We ran r2SCAN+rVV10//rev-vdW-DF2 on the dissociative step H₂* → 2 H* on the Ru(0001) slab precovered to 2.5 MeCp nm⁻² (periodic surface cell of 1.59 square nanometres) (remark: the same calculation in rev-vdW-DF2 missed its lab check on clean surfaces' barriers; the clean surface's cell may differ in width) and found that its energy of the transition state less that on the clean surface, both relative to the gas is 0.14 eV.